rev-vdW-DF2 gives the reaction Al(CH2CHCH2)(CH3)* → Al(CH2CHCH2)* + CH3* on Al-terminated Ni2Al3(10-11) (remark: the barrier may be too low, as DFT didn't follow the whole path) a Al-C distance in the transition state (breaking bond) of 2.78 Å, a magnitude of the transition state's imaginary frequency (rigid slab) of 64 cm-1 and a zero-point correction to the forward barrier of -0.02 eV.
rev-vdW-DF2 gives the reaction AlH(CH3)2* → AlH(CH3)* + CH3* on Al/Sc-terminated Al3Sc(111) precovered with 2.5 acac per nm² (2.03 nm² cell, acac: acetylacetonate) a Al-C distance in the transition state (breaking bond) of 2.66 Å, a magnitude of the transition state's imaginary frequency (rigid slab) of 97 cm-1 and a zero-point correction to the forward barrier of -0.01 eV.
rev-vdW-DF2 predicts that the reaction Al(CH3CH(CH2)CH3)3Cl* + ZrCpCl2* → Al(CH3CH(CH2)CH3)2Cl* + Zr(CH3CH(CH2)CH3)CpCl2* on Al-terminated D023-ZrAl3(110) has a Al-C distance in the transition state (breaking bond) of 2.51 Å, a C-Zr distance in the transition state (forming bond) of 2.59 Å, a magnitude of the transition state's imaginary frequency (rigid slab) of 222 cm-1, a net Bader charge on the adsorbate in the transition state of -1.15 e and a zero-point correction to the forward barrier of 0.03 eV.
rev-vdW-DF2 predicts that the reaction AlH(CH3)2* → AlH(CH3)* + CH3* on Al-terminated γ-TiAl(110) precovered with 7.3 Br per nm² (surface cell area 1.37 nm²) (remark: the layer has a lower arrangement that the search missed; the surface itself rearranges; the layer rearranges into a lower form than its reference; may include a further rebuilding of the surface; the barrier may be too low, as DFT didn't follow the whole path) has a Al-C distance in the transition state (breaking bond) of 2.67 Å, a magnitude of the transition state's imaginary frequency (rigid slab) of 75 cm-1, a net Bader charge on the adsorbate in the transition state of -0.65 e and a zero-point correction to the forward barrier of 0.02 eV.